{"formula": "α-cristobalite SiO2(101) with 2.4 OSiMe3 and 2.4 OH per nm²", "case": "etch step (*O)Si(CH3)3 + HF(g) + NH3(g) → (*O)SiF(CH3)2 + CH4(g) + NH3(g) (HF replacing CH3, with NH3 as the proton's relay), 1.63 nm² cell", "xc": "ωB97M-V//r²SCAN+rVV10 with a CCSD(T) cluster correction", "remark": "not checked against measurements; a proton is already shared or passed in the adsorbed state", "E_coads of both molecules before reaction (negative if bound) [eV]": -1.28}
{"formula": "a-Si₃N₄ (NH₂ areal density = 4.3 nm⁻², NH areal density = 4.3 nm⁻²)", "case": "etch step (*N)SiF3 + HF(g) + HF(g) → *NH + HF(g) + SiF4(g) (HF breaking the last Si-N back bond, with a second HF as the proton's relay; once the site has reacted with 2 HF), initial d(Si-F) = 1.57, 1.58, 1.59 Å and d(Si-N) = 1.68 Å at the reacting Si, 1.68 Å bond broken, cell area 1.16 nm²", "xc": "rev-vdW-DF2//r²SCAN+rVV10", "remark": "not checked against measurements; a proton is already shared or passed in the adsorbed state; one patch of a glass that a learned potential made; one site of one small amorphous model; the reference surface relaxed to a lower form; the surface is metastable, as it has a lower form", "E_coads (both molecules before reaction, negative when bound) [eV]": -1.73}